Computed values

Q: What does DFT-r2SCAN give for Hf₄InC₂As [#187]?
A: The bulk resistivity at room temperature is 21 μΩ-cm.